Calculated properties

Compound & Space group & System & Method & Remark & Result \\
\hline
4H-SiC & - & interstitial H atom adjacent to a B substitutional on C, in its lowest form at each charge & r2SCAN meta-GGA & the pair may not be bound; not checked against measurements & relaxation volume (charge -2, Fermi level at the valence band top) 8.4 Å³; relaxation volume (charge -2, Fermi level at the conduction band bottom) 7.7 Å³; slope of the formation energy with tensile biaxial strain in the (001) plane (charge -2, Fermi level at the valence band top) -119 meV/%; slope of the formation energy with tensile strain under uniaxial stress along [100] (charge -2, Fermi level at the valence band top, minimum over orientations) -55 meV/%; slope of the formation energy with tensile strain under uniaxial stress along [100] (charge -2, Fermi level at the valence band top, maximum over orientations) -33 meV/% \\
polar orthorhombic HfO2 & Pca21, No. 29 & interstitial Fe atom, in the lowest form on its migration path & HSE06 hybrid DFT & not checked against measurements & relaxation volume (charge 0) 10.2 Å³ \\
c-Si & - & interstitial Ar atom, in the lowest form on its migration path & DFT (PBEsol) & a rival form or path lies close; the same calculation in r2SCAN missed its lab check & relaxation volume (charge 0) 23.3 Å³ \\
θ-Al2O3 & C2/m & F on O's site next to N on O's site, in its lowest form at each charge & r2SCAN meta-GGA & not checked against measurements & relaxation volume (charge 0) 4.2 Å³; slope of the formation energy with tensile biaxial strain in the (001) plane (charge 0) -94 meV/%; slope of the formation energy with tensile strain under uniaxial stress along [100] (charge 0) -24 meV/% \\